{"compound": "OH-terminated α-Al2O3(0001) with 15.3 bridging OH nm⁻²", "system": "band of the torsion of CH3 bonded to Al (one mode per cell) at the reacting site after the step O-SiMe3* + Al2Me6 → O-Al2Me5* + SiMe4 (earlier: SiMe3(NMe2) binds at O-H and loses NMe2 as HNMe2), lateral cell size 1.4 nm²", "method": "r²SCAN+rVV10", "remark": "the product may have lower forms; less sure, as it couples to atoms that were held", "share of the named motion in the band [%]": 65}